Relaxed structures from a DFT study of these cases:
- an inhibitor layer of pyridine (bound by pyridine → C5H4N* + ½ H2) on bare cubic TaN(100), distorted
- a full inhibitor layer of pyridine (bound by pyridine → C5H4N* + ½ H2) on bare cubic TaN(100), distorted

They can include metastable forms and reference structures, such as a clean host or a free molecule. Learned potentials proposed many of the starting structures, and made any amorphous part.

A slab (C20H16N52Ta48), relaxed in r2SCAN+rVV10 with the first 32 atoms held:
136
Lattice="12.4087 0 0 0 12.4087 0 0 0 22.5" pbc="T T F"
N 0 0 6
N 3.102 0 6
N 6.204 0 6
N 9.306 0 6
Ta 1.551 1.551 6
Ta 4.653 1.551 6
Ta 7.755 1.551 6
Ta 10.858 1.551 6
N 0 3.102 6
N 3.102 3.102 6
N 6.204 3.102 6
N 9.306 3.102 6
Ta 1.551 4.653 6
Ta 4.653 4.653 6
Ta 7.755 4.653 6
Ta 10.858 4.653 6
N 0 6.204 6
N 3.102 6.204 6
N 6.204 6.204 6
N 9.306 6.204 6
Ta 1.551 7.755 6
Ta 4.653 7.755 6
Ta 7.755 7.755 6
Ta 10.858 7.755 6
N 0 9.306 6
N 3.102 9.306 6
N 6.204 9.306 6
N 9.306 9.306 6
Ta 1.551 10.858 6
Ta 4.653 10.858 6
Ta 7.755 10.858 6
Ta 10.858 10.858 6
Ta 2.958 0.001 8.136
Ta 9.101 0.003 8.104
N 4.65 1.375 8.095
N 10.852 1.38 8.105
N 1.555 1.715 8.119
N 7.726 1.726 8.1
Ta 3.267 3.114 8.137
Ta 9.472 3.105 8.117
N 1.544 4.476 8.135
N 7.693 4.453 8.056
N 4.669 4.826 8.072
N 10.833 4.816 8.121
Ta 2.955 6.169 8.13
Ta 9.081 6.158 8.148
N 4.625 7.59 8.13
N 10.806 7.564 8.096
N 1.592 7.912 8.131
N 7.827 7.936 8.1
Ta 3.274 9.324 8.118
Ta 9.547 9.326 8.134
N 1.557 10.686 8.132
N 7.796 10.679 8.125
N 10.883 11.05 8.074
Ta 12.256 3.106 8.248
Ta 0.069 6.183 8.225
Ta 6.343 6.202 8.212
Ta 6.148 9.326 8.225
Ta 12.278 9.298 8.199
N 4.651 11.031 8.16
Ta 6.038 3.099 8.313
Ta 0.098 12.406 8.291
Ta 6.346 12.407 8.253
Ta 1.445 1.495 10.223
N 9.328 3.131 10.226
Ta 1.442 7.655 10.236
Ta 11 7.676 10.211
Ta 7.628 7.849 10.214
Ta 4.787 7.855 10.239
Ta 1.455 10.957 10.235
N 9.313 12.367 10.216
Ta 4.732 1.639 10.347
Ta 10.9 1.553 10.309
N 3.014 3.099 10.274
Ta 7.816 4.715 10.338
Ta 10.933 4.723 10.348
Ta 1.407 4.758 10.254
N 9.329 6.31 10.272
N 9.324 9.228 10.256
N 3.123 9.31 10.347
Ta 4.82 10.727 10.273
Ta 7.703 10.784 10.348
Ta 10.856 10.85 10.344
Ta 7.745 1.52 10.351
Ta 4.721 4.5 10.398
N 3.084 6.199 10.36
N 3.084 12.407 10.38
N 6.367 3.109 10.523
N 6.164 6.194 10.542
N 0.026 3.112 10.625
N 0.06 9.305 10.561
N 6.172 12.39 10.605
N 12.377 12.402 10.711
N 0.031 6.245 10.955
N 6.195 9.266 10.98
C 8.67 1.524 12.389
N 10.052 1.555 12.357
N 4.547 2.316 12.426
N 10.056 4.814 12.396
C 8.673 4.858 12.392
N 8.598 10.709 12.393
C 9.982 10.717 12.393
C 4.537 3.7 12.459
H 4.344 0.509 13.405
H 11.85 1.618 13.367
H 11.83 4.95 13.44
H 6.827 10.524 13.432
C 4.342 1.588 13.535
C 10.771 1.598 13.489
C 10.749 4.991 13.532
C 7.909 10.53 13.529
C 8.056 1.55 13.642
H 6.946 5.122 13.621
C 8.029 5.094 13.609
C 10.628 10.541 13.62
H 11.713 10.548 13.637
H 6.972 1.544 13.689
C 4.324 4.312 13.698
H 4.302 5.396 13.744
C 10.185 1.617 14.738
C 10.135 5.238 14.744
C 8.795 1.594 14.814
C 4.143 2.172 14.772
C 8.746 5.293 14.781
C 8.526 10.343 14.751
C 9.916 10.348 14.795
C 4.138 3.564 14.854
H 3.986 1.55 15.644
H 10.806 1.654 15.623
H 10.738 5.382 15.631
H 7.926 10.195 15.639
H 8.229 5.494 15.714
H 10.435 10.2 15.736
H 8.297 1.614 15.777
H 3.977 4.054 15.808

A slab (C35H28N55Ta48), relaxed in r2SCAN+rVV10 with the first 32 atoms held:
166
Lattice="12.4087 0 0 0 12.4087 0 0 0 22.5" pbc="T T F"
N 0 0 6
N 3.102 0 6
N 6.204 0 6
N 9.306 0 6
Ta 1.551 1.551 6
Ta 4.653 1.551 6
Ta 7.755 1.551 6
Ta 10.858 1.551 6
N 0 3.102 6
N 3.102 3.102 6
N 6.204 3.102 6
N 9.306 3.102 6
Ta 1.551 4.653 6
Ta 4.653 4.653 6
Ta 7.755 4.653 6
Ta 10.858 4.653 6
N 0 6.204 6
N 3.102 6.204 6
N 6.204 6.204 6
N 9.306 6.204 6
Ta 1.551 7.755 6
Ta 4.653 7.755 6
Ta 7.755 7.755 6
Ta 10.858 7.755 6
N 0 9.306 6
N 3.102 9.306 6
N 6.204 9.306 6
N 9.306 9.306 6
Ta 1.551 10.858 6
Ta 4.653 10.858 6
Ta 7.755 10.858 6
Ta 10.858 10.858 6
Ta 2.899 0.003 8.132
N 4.629 1.342 8.092
N 10.861 1.391 8.105
N 1.564 1.746 8.073
N 7.747 1.692 8.109
Ta 3.298 3.093 8.141
Ta 9.493 3.116 8.091
N 7.732 4.448 8.086
N 1.603 4.549 8.119
N 4.651 4.835 8.068
N 10.845 4.831 8.108
Ta 9.08 6.193 8.105
N 4.769 7.602 8.074
N 10.863 7.563 8.072
N 1.426 7.897 8.073
N 7.747 7.928 8.111
Ta 9.518 9.301 8.104
N 1.547 10.666 8.095
N 7.76 10.666 8.095
N 4.596 10.945 8.111
N 10.875 11.046 8.096
Ta 9.112 12.378 8.092
Ta 12.287 3.112 8.25
Ta 2.997 6.317 8.161
Ta 3.193 9.183 8.161
Ta 0.15 0.01 8.282
Ta 6.047 3.079 8.264
Ta 0.088 6.198 8.336
Ta 6.363 6.187 8.261
Ta 6.121 9.293 8.338
Ta 12.244 9.308 8.276
Ta 6.318 12.387 8.256
N 9.294 0.008 10.197
N 9.312 3.105 10.195
Ta 1.487 4.683 10.216
N 9.352 6.219 10.205
N 9.262 9.304 10.209
Ta 4.702 10.814 10.205
Ta 4.741 1.641 10.346
Ta 10.889 1.618 10.3
N 3.049 3.067 10.284
Ta 10.931 4.682 10.309
N 3.169 6.093 10.319
Ta 4.624 7.796 10.326
Ta 10.882 7.78 10.276
N 3.045 9.388 10.333
Ta 7.667 10.85 10.286
Ta 1.423 10.946 10.346
N 3.152 12.404 10.28
Ta 1.481 1.429 10.398
Ta 7.725 1.498 10.356
Ta 4.75 4.544 10.389
Ta 7.81 4.661 10.352
Ta 1.611 7.68 10.399
Ta 7.757 7.742 10.38
Ta 10.783 10.869 10.355
N 6.354 3.105 10.493
N 12.244 12.404 10.517
N 0.062 3.106 10.621
N 6.183 6.191 10.581
N 0.012 9.315 10.583
N 6.137 12.395 10.632
N 0.013 6.231 10.685
N 6.191 9.285 10.684
N 10.051 1.605 12.338
N 10.118 4.703 12.348
N 10.132 7.84 12.318
N 8.425 10.849 12.335
C 8.67 1.514 12.383
N 4.662 2.352 12.435
C 8.732 4.67 12.38
C 8.754 7.744 12.43
N 3.867 7.847 12.388
C 9.808 10.881 12.399
N 1.578 11.642 12.429
C 1.588 0.619 12.464
C 4.62 3.74 12.453
C 2.507 7.569 12.458
H 11.979 8.094 13.17
H 11.844 1.746 13.333
H 5.612 8.394 13.321
H 6.591 10.803 13.274
H 11.911 4.794 13.372
C 10.929 7.946 13.389
H 1.682 9.834 13.42
C 7.665 10.833 13.437
H 4.667 0.564 13.465
C 10.774 1.669 13.464
C 10.83 4.753 13.488
C 4.589 8.083 13.495
C 8.079 1.486 13.642
C 4.649 1.646 13.573
C 8.118 4.629 13.629
C 1.673 10.911 13.551
C 1.679 1.223 13.721
H 7.001 1.425 13.705
C 4.517 4.365 13.698
H 7.037 4.57 13.669
H 4.459 5.446 13.731
C 2.001 7.296 13.737
C 8.259 7.691 13.734
C 10.368 10.951 13.675
H 1.714 2.307 13.773
H 0.978 6.955 13.83
H 11.448 11.012 13.768
H 7.197 7.547 13.882
C 10.206 1.633 14.718
C 10.239 4.745 14.73
C 10.449 7.917 14.677
C 8.204 10.86 14.704
C 8.824 1.546 14.808
C 4.61 2.246 14.818
C 8.852 4.667 14.803
C 9.079 7.765 14.848
C 4.073 7.933 14.768
C 9.587 10.935 14.819
C 1.742 11.491 14.804
C 1.736 0.474 14.89
C 4.528 3.635 14.881
C 2.764 7.468 14.887
H 11.13 8.013 15.514
H 10.842 1.691 15.593
H 10.856 4.789 15.618
H 4.693 8.14 15.631
H 7.555 10.842 15.571
H 4.618 1.631 15.709
H 1.804 10.861 15.683
H 8.331 1.517 15.775
H 4.477 4.142 15.839
H 8.35 4.639 15.765
H 8.65 7.713 15.844
H 10.055 10.981 15.797
H 1.798 0.966 15.854
H 2.339 7.263 15.864

A slab (C35H28N55Ta48), relaxed in r2SCAN+rVV10 with the first 32 atoms held:
166
Lattice="12.4087 0 0 0 12.4087 0 0 0 22.5" pbc="T T F"
N 0 0 6
N 3.102 0 6
N 6.204 0 6
N 9.306 0 6
Ta 1.551 1.551 6
Ta 4.653 1.551 6
Ta 7.755 1.551 6
Ta 10.858 1.551 6
N 0 3.102 6
N 3.102 3.102 6
N 6.204 3.102 6
N 9.306 3.102 6
Ta 1.551 4.653 6
Ta 4.653 4.653 6
Ta 7.755 4.653 6
Ta 10.858 4.653 6
N 0 6.204 6
N 3.102 6.204 6
N 6.204 6.204 6
N 9.306 6.204 6
Ta 1.551 7.755 6
Ta 4.653 7.755 6
Ta 7.755 7.755 6
Ta 10.858 7.755 6
N 0 9.306 6
N 3.102 9.306 6
N 6.204 9.306 6
N 9.306 9.306 6
Ta 1.551 10.858 6
Ta 4.653 10.858 6
Ta 7.755 10.858 6
Ta 10.858 10.858 6
Ta 9.127 0.058 8.111
N 4.653 1.377 8.07
N 10.892 1.381 8.101
N 1.56 1.734 8.103
N 7.708 1.743 8.074
Ta 9.478 3.096 8.104
N 1.545 4.469 8.057
N 7.734 4.493 8.08
N 4.651 4.842 8.076
N 10.885 4.815 8.094
Ta 9.125 6.206 8.108
N 4.659 7.575 8.059
N 10.908 7.558 8.071
N 1.564 7.933 8.093
N 7.733 7.927 8.104
Ta 9.499 9.254 8.11
N 1.558 10.678 8.059
N 7.786 10.692 8.098
N 4.638 11.044 8.087
N 10.841 11.026 8.112
Ta 2.93 0.01 8.152
Ta 3.272 3.107 8.164
Ta 2.939 6.203 8.162
Ta 3.276 9.296 8.164
Ta 6.033 9.3 8.237
Ta 0.178 0.023 8.266
Ta 6.318 0.012 8.273
Ta 6.034 3.119 8.268
Ta 12.288 3.096 8.31
Ta 0.181 6.21 8.287
Ta 6.331 6.211 8.286
Ta 12.3 9.293 8.268
N 9.279 3.104 10.232
N 9.362 6.231 10.224
Ta 10.963 10.799 10.177
Ta 7.709 10.935 10.166
N 3.166 0.046 10.307
Ta 7.744 1.509 10.328
Ta 10.817 1.577 10.311
Ta 4.674 1.691 10.334
N 3.047 3.128 10.32
Ta 10.899 4.614 10.29
Ta 1.564 4.742 10.314
Ta 7.798 4.701 10.348
N 3.18 6.251 10.324
Ta 7.767 7.736 10.349
Ta 10.836 7.814 10.281
N 3.061 9.352 10.324
N 9.302 9.407 10.26
Ta 4.784 10.815 10.335
Ta 1.54 10.956 10.306
N 9.334 12.337 10.276
Ta 1.432 1.452 10.443
Ta 4.768 4.626 10.392
Ta 1.461 7.648 10.441
Ta 4.684 7.889 10.397
N 6.353 9.311 10.443
N 6.339 3.11 10.462
N 12.288 6.188 10.492
N 12.272 12.389 10.511
N 6.173 0.034 10.624
N 0.036 3.094 10.638
N 6.196 6.24 10.624
N 0.058 9.299 10.611
N 10.099 4.682 12.347
C 8.583 1.434 12.387
N 9.96 1.513 12.381
N 4.603 2.43 12.417
C 8.722 4.745 12.397
N 1.66 5.39 12.389
C 8.664 7.929 12.392
N 10.041 7.988 12.354
N 4.878 10.088 12.428
N 1.646 11.596 12.383
C 1.518 0.559 12.528
C 4.751 3.808 12.458
C 1.518 6.763 12.526
C 4.643 8.722 12.457
H 2.019 3.543 13.195
H 2.014 9.742 13.171
H 11.911 4.731 13.322
H 11.812 8.45 13.287
H 4.197 0.678 13.415
H 11.723 1.522 13.432
C 1.819 4.578 13.441
C 10.741 8.396 13.424
C 1.819 10.777 13.427
H 5.528 11.766 13.424
C 10.65 1.444 13.526
C 4.431 1.726 13.543
C 10.841 4.778 13.46
H 6.864 1.247 13.639
C 7.946 1.281 13.619
H 6.956 8.211 13.64
C 8.035 8.262 13.594
C 5.193 10.746 13.554
C 4.857 4.392 13.72
H 7.067 4.935 13.72
C 8.143 4.885 13.657
C 4.49 8.135 13.716
C 1.471 1.019 13.85
H 5.009 5.461 13.775
H 4.199 7.096 13.763
C 1.439 7.226 13.845
H 1.335 2.076 14.039
H 1.316 8.284 14.032
C 10.143 8.75 14.618
C 10.287 4.932 14.714
C 1.737 5.023 14.745
C 8.757 8.671 14.706
C 1.785 11.22 14.734
C 8.661 1.189 14.805
C 10.048 1.272 14.757
C 4.521 2.288 14.803
C 8.902 4.981 14.813
C 5.126 10.166 14.806
C 1.575 0.171 14.945
C 4.781 3.651 14.892
C 1.514 6.382 14.946
C 4.699 8.843 14.893
H 10.755 9.09 15.444
H 1.931 10.522 15.548
H 10.661 1.213 15.648
H 1.856 4.326 15.565
H 10.935 5.013 15.578
H 8.243 8.944 15.622
H 4.386 1.664 15.678
H 5.388 10.747 15.682
H 8.145 1.062 15.751
H 8.419 5.106 15.777
H 4.886 4.135 15.857
H 1.424 6.785 15.949
H 4.575 8.359 15.857
H 1.522 0.571 15.952
